r2SCAN meta-GGA predicts that a Ga atom (bonded to 4 O; 2.60 Å from the defect) at interstitial H (charge +1; as a hydroxyl; nearest metals Zn at 2.4 Å, In at 2.6 Å, Ga at 2.6 Å, In at 2.8 Å and In at 2.9 Å) in melt-quenched amorphous InGaZnO$_{4}$ (quench rate 270 K/ps) (remark: not checked against measurements; a learned potential made the glass; without the cell's charged background, about 0.2 eV higher per unit of positive charge; with the core hole its sign may differ) has a Ga 1s BE shift (initial state only) vs. mean Ga BE of the defect-free film of 0.19 eV and a change in the atom's initial-state Ga 1s binding energy on introducing the defect of 0.29 eV.

rev-vdW-DF2 predicts that chd adsorbed on Ni(111) (chd: 1,3-cyclohexadiene) (remark: this method missed its lab check on binding energies) has a harmonic ΔG$_{ads}$ at 200 °C, 10 Pa of -0.50 eV, a harmonic ΔG$_{ads}$ at 300 °C, 10 Pa of -0.22 eV and a harmonic ΔG$_{ads}$ at 400 °C, 10 Pa of 0.05 eV.

transition-state theory on optB88-vdW//r2SCAN+rVV10 predicts that the reaction AlCl3 → AlCl2* + Cl* at a full inhibitor layer of aniline (bound by aniline → C6H6N* + ½ H2; 2.0 per nm²), less one molecule per cell, on bare W(110) (1.48 nm² cell, gas at 10 Pa) (remark: not checked against measurements; with estimated vibrations) has a log10 of the first-order rate constant for reaction of the adsorbed species, in s⁻¹, at 250 °C of 12.5.

scalar-relativistic Hartree-Fock predicts that the Ar–Hg pair (neutral atoms, isolated) (ΔE = E$_{pair}$ − ΣE_atom, lowest electronic state identified) (remark: not checked against measurements) has a two-body interaction energy at 0.3 Å separation of 8349.3 eV, a two-body interaction energy at 0.35 Å separation of 5631.6 eV, a two-body interaction energy at 0.4 Å separation of 3909.3 eV, a two-body interaction energy at 0.45 Å separation of 2776.5 eV, a two-body interaction energy at 0.5 Å separation of 2021.3 eV and a two-body interaction energy at 0.6 Å separation of 1147.2 eV.

HSE06 hybrid DFT predicts that the $\mathrm{Si_{C}}$–$\mathrm{Vac_{C}}$ pair in cubic C (Fd-3m, No. 227) (most stable geometry for each charge state) has a lowest principal value of the elastic dipole tensor for q = -1, E$_{F}$ = E$_{VBM}$ (positive = expansive) of -21.6 eV, an intermediate principal value of the force dipole tensor (elastic dipole, positive for dilation of the crystal) in the -1 charge state, E$_{F}$ at the valence band top of 21.2 eV and a largest principal elastic dipole component, q = -1, Fermi level referenced to and set at the VBM (positive sign for lattice dilation) of 27.1 eV.

r2SCAN ΔSCF on r2SCAN+rVV10 geometries gives an O atom (bonded to H, and to 3 Mo of the surface) of intact adsorbed OH on Mo(110) surface with a 1/2 ML (2×1) oxygen overlayer in threefold sites (coverage 0.89 × 10¹⁴ cm⁻²) a binding energy of the O 1s photoemission line (zero at the Fermi level, calibrated using one measured line) of 532.12 eV.

ωB97M-V//r2SCAN+rVV10 predicts that ZrCp(NMe2)3 adsorbed on bare α-quartz SiO2(0001), closed by siloxane bridges (coverage 0.70 per nm², intact) (remark: not checked against measurements) has an adsorbate binding energy E$_{b}$ (more negative = stronger binding) of -0.76 eV.

r2SCAN ΔSCF on r2SCAN+rVV10 geometries gives an Al atom (in C5H13AlO; bonded to 2 C and O, and to F of the surface) of reacted AlMe2(OiPr) (turned into C5H13AlFO (with F from the slab, on Si)) on 2×1-reconstructed Si(100) slab with both atoms of every dimer singly F-terminated (coverage 0.85 × 10¹⁴ cm⁻²) (remark: its lab check passed, but had no case like this; its calibration, in a metal, may not carry over; other products may be lower) an Al 2p3/2 BE (vs. E$_{vac}$ of the adsorbate-free surface, one-point calibration to experiment) of 79.20 eV.